First-principles data

With rev-vdW-DF2, we obtain for the surface reaction SiF2CH3(a) → CH3(a) + SiF2(a) on ZrSi2(021) terminated by Si (cell with c < a < b) a d_TS(C-Si), breaking bond of 2.04 Å, a ν‡ (magnitude of the imaginary frequency, fixed slab) of 193 cm^-1, a net adsorbate charge at the transition state from Bader analysis of -0.50 e and a ΔZPE‡ (forward) of -0.05 eV.

Calculations on SiH3CH3* → CH3* + SiH3* on F-precovered, Si-terminated NbSi2(10-12) (16.3 F/nm²) (1.53 nm² cell) with rev-vdW-DF2 (remark: the layer has a lower arrangement that the search missed; the surface itself rearranges; the layer rearranges into a higher form than its reference, and a lower one may exist; may include a further rebuilding of the surface; a lower path, on which other bonds change too, may exist) yield a d_TS(C-Si), breaking bond of 2.36 Å, a ν‡ (magnitude of the imaginary frequency, fixed slab) of 423 cm^-1, a net adsorbate charge at the transition state from Bader analysis of 0.08 e and a ΔZPE‡ (forward) of -0.02 eV.

With rev-vdW-DF2, we obtain for the reaction SiH3CH3* → CH3* + SiH3* on Ni-terminated δ-Ni2Si(100) (axes b < a < c) precovered with 13.4 Si per nm² (1.05 nm² cell) (remark: the surface itself rearranges) a d_TS(C-Si), breaking bond of 2.21 Å, a ν‡ (magnitude of the imaginary frequency, fixed slab) of 386 cm^-1, a net adsorbate charge at the transition state from Bader analysis of -0.16 e and a ΔZPE‡ (forward) of -0.04 eV.

With rev-vdW-DF2, we obtain for SiFCH3_ad → CH3_ad + SiF_ad on NiSi(010) (Ni/Si-term., b < a < c) a d_TS(C-Si), breaking bond of 2.06 Å, a ν‡ (magnitude of the imaginary frequency, fixed slab) of 94 cm^-1, a net adsorbate charge at the transition state from Bader analysis of -0.09 e and a ΔZPE‡ (forward) of -0.03 eV.